Simulation summary

Ca2Ti5O9 [P-1] by r²SCAN+U -> density 4.37 g/cm³, energy above competing phases 22 meV/atom
Ba5 Mg1 Mo2 O15 Sc2 [Immm] by HSE06 -> density 6.03 g/cm³, energy above competing phases 8 meV/atom
θ-TaN by r²SCAN+rVV10 -> density 15.12 g/cm³, cohesive energy 7.99 eV/atom, states at Fermi level 0.027 per eV per atom [experiment: TaN (hexagonal, P-62m): cohesive energy = 7.8 eV per atom (atomization enthalpy at 298 K, thermochemical cycle); TaN (phase not stated): density = 13800 kg/m³]
Al4 Ba1 Rh4 [P4/mmm] by r2SCAN -> density 6.91 g/cm³, energy above competing phases 185 meV/atom, cohesive energy 5.09 eV/atom, states at Fermi level 0.37 per eV per atom
Ba1 Cu4 K1 Na1 O8 [Fmm2] by r²SCAN+U -> density 4.40 g/cm³, energy above competing phases 22 meV/atom
Fe1 Ni2 Te1 [Amm2] by r2SCAN -> density 8.18 g/cm³, energy above competing phases 83 meV/atom, cohesive energy 4.14 eV/atom, states at Fermi level 0.55 per eV per atom
Ag1 Al1 S2 [R-3m] by r²SCAN+rVV10 -> density 4.26 g/cm³, energy above competing phases 47 meV/atom, cohesive energy 4.12 eV/atom [experiment: Ag1 Al1 S2 (chalcopyrite, I-42d): density = 3.94 g/cm³]
Hf3BOTe [Pmma] by r2SCAN -> density 11.91 g/cm³, cohesive energy 6.36 eV/atom, states at Fermi level 0.301 per eV per atom